Simulation summary

amorphous Al2O3 surface bearing 7.2 OH groups per nm², WOCl4 adsorbed on a full inhibitor layer of (dimethylamino)trimethylsilane (bound by SiMe3(NMe2) + H* → SiC3H9* + C2H7N; 2.7 per nm²), A = 1.11 nm², P = 10 Pa
functional: transition-state theory on r2SCAN+rVV10
remark: not checked against measurements; one patch of a glass that a learned potential made; the slab has a lower form; with estimated vibrations
log10(equilibrium coverage) of the molecularly adsorbed species at 400 °C, as a fraction of sites and with reactions neglected: -8.5

clean Ru(10-10), reaction MoCl5 → MoCl4* + Cl* at a full inhibitor layer of aniline (bound by aniline → C6H6N* + ½ H2; 3.3 per nm²), surface cell area 0.92 nm²
functional: r2SCAN+rVV10
remark: not checked against measurements; its electronic state is in doubt; r2SCAN+rVV10's magnetism here may be an artefact; the adsorbed precursor is ionized, so this holds only at about one per cell; the inhibitors move aside, over an unknown barrier
barrier height measured from the adsorbed state: 0.92 eV